GaZnSr in C2/m, #12 / r2SCAN meta-GGA / C$_{44}$ 32.4 GPa / C$_{55}$ 18.5 GPa / C$_{66}$ 37.7 GPa / C$_{15}$ 1.3 GPa / C$_{25}$ 9.9 GPa / C$_{35}$ -3.9 GPa
USr$_2$Cs$_3$S$_6$ in C2/m, #12 / r2SCAN+rVV10 / effective mass of electrons at an angle of 11° to [10$\bar{1}$] 3.8 m_0 / electron mass parallel to the b-axis 8.3 m_0 / effective mass of electrons at an angle of 4° to [101] 9.7 m_0
Co$_{10}$MnB$_3$ in Fm$\bar{3}$m, #225 / r2SCAN meta-GGA / average QTAIM charge of Mn 0.67 e / average QTAIM charge of Co 0.09 e / average QTAIM charge of B -0.52 e
Ag5SbS6 in C2/m / r2SCAN meta-GGA / nearest-neighbour bond length d(Ag–S) 2.54 angstrom / nearest-neighbour bond length d(Sb–S) 2.54 angstrom
Bi$_7$Cs$_3$Se$_{12}$ in Cm, #8 / r2SCAN+rVV10 / effective mass of electrons at an angle of 25° to [101] 0.17 m_0 / electron mass parallel to the b-axis 0.21 m_0 / effective mass of electrons at an angle of 15° to [10$\bar{1}$] 3.9 m_0
CuSnBi in F-43m / r2SCAN meta-GGA / formation energy from the elements 0.16 eV per atom
Cu2InAlS4 in I-4 / r2SCAN meta-GGA / C$_{11}$ 105 GPa / C$_{12}$ 65.5 GPa / C$_{13}$ 68.2 GPa / C$_{33}$ 107 GPa / C$_{44}$ 44.3 GPa / C$_{66}$ 43.1 GPa
Pb2Cu3B4O11 in P2/c / r2SCAN+U / Pb 6s electron count per atom (filled states) 1.8 / occupied Pb 6s band center relative to the valence band maximum -5.93 eV / Pb 6p electron count per atom (filled states) 1.0 / occupied Pb 6p band center relative to the valence band maximum -3.21 eV / Cu 3d electron count per atom (filled states) 9.2 / occupied Cu 3d band center relative to the valence band maximum -3.52 eV